Simulation summary

SrF₂(110) on a rhombohedral MoS₂(0001) substrate, fit 2 | r2SCAN+rVV10 with HSE06 band edges | valence band lineup (SrF₂ measured from MoS₂): -3.07 eV | conduction band lineup (SrF₂ measured from MoS₂): 4.59 eV
ZnO(101̄0) on a MgSiN₂(100) substrate | r2SCAN+rVV10 with HSE06 band edges | valence band lineup (ZnO measured from MgSiN₂): -0.687 eV | conduction band lineup (ZnO measured from MgSiN₂): -3.75 eV
YF₃(010) on a SiC(110) [F4̄3m] substrate | r2SCAN+rVV10 with HSE06 band edges | valence band lineup (YF₃ measured from SiC): -5.63 eV | conduction band lineup (YF₃ measured from SiC): 2.46 eV
SrCl₂(111) on a CaPtF₆(011̄2) substrate | r2SCAN+rVV10 with HSE06 band edges | valence band lineup (SrCl₂ measured from CaPtF₆): 0.917 eV | conduction band lineup (SrCl₂ measured from CaPtF₆): 2.92 eV
Fm-3m MgS(100) on P-3m1 SrMg2N2(10-11) | r2SCAN+rVV10 with HSE06 band edges | valence band lineup (MgS measured from SrMg₂N₂): -1.40 eV | conduction band lineup (MgS measured from SrMg₂N₂): -0.510 eV
NaCl(100) on a MgH₂(110) substrate, fit 2 | r2SCAN+rVV10 with HSE06 band edges | valence band lineup (NaCl measured from MgH₂): -1.39 eV | conduction band lineup (NaCl measured from MgH₂): 0.420 eV
RuSb₂(010) on a ScAlN₂(100) [wurtzite (11-20)] substrate | r2SCAN+rVV10 with HSE06 band edges | valence band lineup (RuSb₂ measured from ScAlN₂): 1.70 eV | conduction band lineup (RuSb₂ measured from ScAlN₂): -1.99 eV
NaCl(110) on a CeO₂(110) substrate | r2SCAN+rVV10 with HSE06 band edges | valence band lineup (NaCl measured from CeO₂): 0.123 eV | conduction band lineup (NaCl measured from CeO₂): 3.33 eV
Fm-3m RbF(100) on Pm-3m CsPbCl3(100) | r2SCAN+rVV10 with HSE06 band edges | valence band lineup (RbF measured from CsPbCl₃): -4.00 eV | conduction band lineup (RbF measured from CsPbCl₃): 2.19 eV
SrTiO₃(100) on a ZnTe(100) substrate | r2SCAN+rVV10 with HSE06 band edges | valence band lineup (SrTiO₃ measured from ZnTe): -2.08 eV | conduction band lineup (SrTiO₃ measured from ZnTe): -0.783 eV
cubic ZnS(110) on a perovskite CaSnO₃(010) substrate | r2SCAN+rVV10 with HSE06 band edges | valence band lineup (ZnS measured from CaSnO₃): 1.55 eV | conduction band lineup (ZnS measured from CaSnO₃): 0.747 eV
RbSmS₂(101̄4) on a Zn₂SnO₄(001) [spinel (100)] substrate | r2SCAN+rVV10 with HSE06 band edges (remark: 4f levels left out) | valence band lineup (RbSmS₂ measured from Zn₂SnO₄): 1.36 eV | conduction band lineup (RbSmS₂ measured from Zn₂SnO₄): 1.63 eV
LaOCl(001) on a LaCuO₂(011̄2) substrate | r2SCAN+rVV10 with HSE06 band edges | valence band lineup (LaOCl measured from LaCuO₂): -2.41 eV | conduction band lineup (LaOCl measured from LaCuO₂): -0.621 eV
CaO(100) on a SrO₂(001) substrate, fit 2 | r2SCAN+rVV10 with HSE06 band edges | valence band lineup (CaO measured from SrO₂): 0.308 eV | conduction band lineup (CaO measured from SrO₂): 0.916 eV
Sr₃Ti₂O₇(001) on an orthorhombic BaTiO₃(100) substrate | r2SCAN+rVV10 with HSE06 band edges | valence band lineup (Sr₃Ti₂O₇ measured from BaTiO₃): -0.251 eV | conduction band lineup (Sr₃Ti₂O₇ measured from BaTiO₃): -0.314 eV
KCl(100) on an As₂Se₃(010) substrate, fit 2 | r2SCAN+rVV10 with HSE06 band edges | valence band lineup (KCl measured from As₂Se₃): -1.78 eV | conduction band lineup (KCl measured from As₂Se₃): 2.85 eV
Fm-3m Li2S(110) on I-42d CuInSe2(110) | r2SCAN+rVV10 with HSE06 band edges | valence band lineup (Li₂S measured from CuInSe₂): -1.78 eV | conduction band lineup (Li₂S measured from CuInSe₂): 1.81 eV
F-43m ZnTe(100) on Pnma BaCeO3(010), fit 2 | r2SCAN+rVV10 with HSE06 band edges | valence band lineup (ZnTe measured from BaCeO₃): 1.77 eV | conduction band lineup (ZnTe measured from BaCeO₃): -0.0989 eV
Fm-3m Li2S(111) on F-43m GaAs(111)B, fit 2 | r2SCAN+rVV10 with HSE06 band edges | valence band lineup (Li₂S measured from GaAs): -1.74 eV | conduction band lineup (Li₂S measured from GaAs): 1.28 eV
trigonal La₂O₃(0001) on a La₂Si₂O₇(001) substrate | r2SCAN+rVV10 with HSE06 band edges | valence band lineup (La₂O₃ measured from La₂Si₂O₇): 0.829 eV | conduction band lineup (La₂O₃ measured from La₂Si₂O₇): -0.845 eV
SnO₂(100) on an AlN(101̄0) substrate | r2SCAN+rVV10 with HSE06 band edges | valence band lineup (SnO₂ measured from AlN): -0.583 eV | conduction band lineup (SnO₂ measured from AlN): -3.37 eV
MgO(100) on a BAs(100) substrate | r2SCAN+rVV10 with HSE06 band edges | valence band lineup (MgO measured from BAs): -3.98 eV | conduction band lineup (MgO measured from BAs): 0.963 eV
SrAl₄O₇(001) on a Zn₂SnO₄(100) [spinel (110)] substrate | r2SCAN+rVV10 with HSE06 band edges | valence band lineup (SrAl₄O₇ measured from Zn₂SnO₄): -0.403 eV | conduction band lineup (SrAl₄O₇ measured from Zn₂SnO₄): 2.37 eV
Pca21 ZrO2(210) on P63mc GaN(11-20) | r2SCAN+rVV10 with HSE06 band edges | valence band lineup (ZrO₂ measured from GaN): -1.47 eV | conduction band lineup (ZrO₂ measured from GaN): 0.829 eV [observed: the interface of GaN with ZrO2: valence band offset = 1 eV (GaN's edge is the higher, film, ZrO2 by atomic layer deposition, XPS), conduction band offset = 1.2 eV (ZrO2's edge is the higher, film, ZrO2 by atomic layer deposition, XPS)]